Computed values

formula; system; theory; remark; result
bare β-Si₃N₄ (0001) surface; "I atom (in H2ISi; bonded to Si, and to Si of the surface) of reacted SiH2I2 (split into H2ISi (on N and Si) and I (on Si)), coverage 0.67 per nm²"; PBEsol ΔSCF on r2SCAN+rVV10 geometries; "not checked against measurements; the surface is metastable, as it has a lower form; other products may be lower"; I 3d5/2 binding energy minus that of I bonded to Si in gaseous SiH₂I₂ -0.12 eV
clean anatase-TiO₂(101) slab; "I atom (bonded to Si, and to Ti of the surface; one of 2 alike) of intact adsorbed SiH2I2, coverage 0.86 per nm²"; r2SCAN ΔSCF on r2SCAN+rVV10 geometries; "not checked against measurements; at best metastable, as a reacted form is lower"; "I 3d5/2 binding energy minus that of I bonded to Si in gaseous SiH₂I₂ -0.43 eV; initial-state component of the I 3d5/2 binding energy shift with respect to I bound to Si in gaseous SiH₂I₂ 0.78 eV; core-hole screening part of the I 3d5/2 CLS relative to I bonded to Si in an isolated SiH₂I₂ molecule -1.21 eV"
adsorbate-free Ir(111); I atom (bonded to Ti, and to Ir of the surface) of intact adsorbed TiI4, coverage 0.98 per nm²; r2SCAN ΔSCF on r2SCAN+rVV10 geometries; "not checked against measurements; partly dissociated, with a bond stretched by over 18%; at best metastable, as a reacted form is lower"; "core-level I 3d5/2 binding-energy shift (relative to I bonded to Ti in gaseous titanium tetraiodide, after adding the adsorbate-free surface's work function) -1.14 eV; initial-state part of the I 3d5/2 shift (relative to I bonded to Ti in gaseous titanium tetraiodide, after adding the adsorbate-free surface's work function) 1.08 eV; final-state (screening) part of the I 3d5/2 shift (relative to I bonded to Ti in gaseous titanium tetraiodide, after adding the adsorbate-free surface's work function) -2.22 eV"
hydroxylated wurtzite ZnO(0001), with 5.6 bridging OH per nm²; "I atom (in I3Sn; bonded to Sn, and to Zn of the surface; one of 2 alike) of the adsorbed product of the step O-H* + SnI4 → O-SnI3* + HI, coverage 0.92 per nm²"; r2SCAN ΔSCF on r2SCAN+rVV10 geometries; "not checked against measurements; the slab has an unscreened polarization field; the product may have lower forms"; "I 3d5/2 binding energy minus that of I bonded to Sn in gaseous SnI₄ -3.38 eV; initial-state component of the I 3d5/2 binding energy shift with respect to I bound to Sn in gaseous SnI₄ -2.22 eV; core-hole screening part of the I 3d5/2 CLS relative to I bonded to Sn in an isolated SnI₄ molecule -1.16 eV"
bare β-Ga₂O₃ (010) surface; I atom (bonded to 2 Ga of the surface) of reacted SiH2I2 (split into SiH2 (on O) and 2 × I (on Ga)), coverage 0.73 per nm²; PBEsol ΔSCF on r2SCAN+rVV10 geometries; "not checked against measurements; the surface is metastable, as it has a lower form; other products may be lower"; I 3d5/2 binding energy minus that of I bonded to Si in gaseous SiH₂I₂ -0.49 eV
adsorbate-free W(110); I atom (bonded to 3 W of the surface) of reacted TiI4 (split into I3Ti (on W) and I (on W)), coverage 0.88 per nm²; r2SCAN ΔSCF on r2SCAN+rVV10 geometries; "not checked against measurements; other products may be lower"; "core-level I 3d5/2 binding-energy shift (relative to I bonded to Ti in gaseous titanium tetraiodide, after adding the adsorbate-free surface's work function) -0.80 eV; initial-state part of the I 3d5/2 shift (relative to I bonded to Ti in gaseous titanium tetraiodide, after adding the adsorbate-free surface's work function) 1.54 eV; final-state (screening) part of the I 3d5/2 shift (relative to I bonded to Ti in gaseous titanium tetraiodide, after adding the adsorbate-free surface's work function) -2.34 eV"